Simulation summary

Y3BiO4Se2 (space group Amm2), -1% biaxial strain in the (010) plane
functional: DFT-r2SCAN
volume: 17.6 Å³/atom

MoSSe, 2D slab, in-plane strain: -2%, biaxial
functional: DFT-r2SCAN
electron affinity: 3.96 eV